How well do first-principles methods describe K2SO3 (P-3m1)?

Lattice constant c
- calculated, r2SCAN: 6.956 Å
- calculated, PBEsol: 6.959 Å
- lab: 6.968 Å

Formation energy
- calculated, OFR2: -1.751 eV/atom
- calculated, PBEsol: -1.791 eV/atom
- calculated, r2SCAN+rVV10: -1.906 eV/atom
- calculated, SevenNet-0 (machine-learned potential): -1.764 eV/atom
- calculated, HSE06: -1.755 eV/atom
- calculated, r2SCAN+D3(BJ): -1.928 eV/atom
- calculated, r2SCAN: -1.863 eV/atom
- lab: -266.9 kcal/mol, or -1.929 eV/atom (formation enthalpy, hexagonal)
- lab: -267.7 kcal/mol, or -1.935 eV/atom (formation enthalpy, 291 K)
- lab: -1125.5 kJ/mol, or -1.9442 eV/atom (formation enthalpy, 298 K)
- lab: -272 kcal/mol, or -1.966 eV/atom (formation enthalpy, 298 K)

Lattice constant a
- calculated, r2SCAN: 5.941 Å
- calculated, PBEsol: 5.936 Å
- lab: 5.915 Å